Calculated properties

compound	symmetry	measured	method	remark	result
loellingite FeAs$_2$(010)/orthorhombic Ba$_3$P$_4$(010) interface, fit 3	-	-	r²SCAN+rVV10	-	work of separation 0.980 J m-2; shortest film–substrate distance 2.31 angstrom; interface dipole 2.36 eV
GaAs/In$_x$Ga$_{1-x}$As (x = 0.25) heterostructure, strained to GaAs (001)	-	-	HSE06 + spin-orbit coupling	-	conduction band step from GaAs to In$_{0.25}$Ga$_{0.75}$As -0.244 eV; valence band step from In$_{0.25}$Ga$_{0.75}$As to GaAs -0.110 eV; computed band gap of GaAs 1.30 eV; computed band gap of In$_{0.25}$Ga$_{0.75}$As 0.950 eV
NbSi2(0001)/Rb2PtCl6(111) interface	-	-	r²SCAN+rVV10	-	shortest film–substrate distance 2.35 angstrom; interface dipole -1.83 eV
Fm-3m Cu(111) on F-43m InAs(110), fit 2	-	Cu on InAs: Schottky barrier for holes = 0.38 eV ((110) face, 80 K, p-type, atomically clean or etched surface)	r²SCAN+rVV10 with HSE06 band edges	this method failed a lab check: a barrier's change between two metals on one substrate	electron injection barrier -0.377 eV; hole injection barrier 0.667 eV
YZr5N6	C2/m	-	r2SCAN meta-GGA	-	calculated density 7.02 g/cm³; decomposition energy (negative if stable) 22 meV per atom; cohesive energy per atom 7.04 eV per atom; N(E$_F$) 0.31 per eV per atom
body-centered tetragonal In(001)/cubic NiMnSb(100) interface	-	-	r²SCAN+rVV10	-	work of separation 2.42 J m-2; shortest film–substrate distance 2.49 angstrom; work function difference (In minus NiMnSb) 0.194 eV
tetragonal NaMgAs(001)/tetragonal InGaSb$_2$(100) [zincblende (110)] interface, fit 2	-	-	r²SCAN+rVV10	-	work of separation 0.386 J m-2; shortest film–substrate distance 2.85 angstrom; interface dipole -1.93 eV
Zn(0001)/rock salt-type NaF(001) stack	-	-	r²SCAN+rVV10	-	interfacial spacing d 2.76 angstrom
Fm-3m Pt(111) on Pmc21 InGaN2(010) [wurtzite (10-10)]	-	-	r²SCAN+rVV10	-	shortest film–substrate distance 2.08 angstrom; interface dipole 1.13 eV
tetragonal HfO$_2$(100) covered by fcc Cu(110), fit 2	-	-	r²SCAN+rVV10 with HSE06 band edges	this method failed a lab check: a barrier's change between two metals on one substrate	electron injection barrier 2.08 eV; hole injection barrier 4.22 eV
anti-Ruddlesden–Popper Ca$_4$As$_2$O	-	-	HSE06 with spin-orbit coupling where it matters, averaged at 300 K, over all directions	-	direction-averaged hole mass from HSE06 0.64 m0
defect chalcopyrite ZnIn$_2$Te$_4$(100)/chalcopyrite CuInTe$_2$(001) interface	-	-	r²SCAN+rVV10	-	work of separation 1.26 J m-2; shortest film–substrate distance 2.56 angstrom; interface dipole -0.277 eV
cubic Si(110) deposited on orthorhombic BiVO$_4$(010)	-	-	r²SCAN+rVV10 with HSE06 band edges	-	valence band step from BiVO$_4$ to Si 2.55 eV; conduction band step from BiVO$_4$ to Si 0.120 eV
bcc Nb(110)/tetragonal TiAl$_3$(112) interface	-	-	r²SCAN+rVV10	-	work of separation 3.78 J m-2; shortest film–substrate distance 2.58 angstrom; work function difference (Nb minus TiAl$_3$) 0.513 eV
tetragonal WSi$_2$(101)/orthorhombic ZnGeN$_2$(100) interface	-	-	r²SCAN+rVV10	-	shortest film–substrate distance 1.77 angstrom; interface dipole 0.494 eV
NiAl(110)/rhombohedral perovskite-type LaAlO$_3$(10−10) stack	-	-	r²SCAN+rVV10	this method failed a lab check: a work of adhesion's change between two substrates	work of separation 0.920 J m-2; effective work of adhesion min(W$_{sep}$, 2γ_metal) 0.920 J m-2; contact angle 123 deg